DFT results

rev-vdW-DF2 run on cyclo[C(CCH)CHCHCHCHCH] adsorbed on Mo(110) precovered with 10.7 O per nm², 1.12 nm² cell (remark: the layer rearranges into a higher form than its reference, and a lower one may exist; the layer has a lower arrangement that the search missed) finished: nearest-neighbour C_ads–Mo_surf distance = 2.11 Å, longest C-C bond length in the adsorbate = 1.47 Å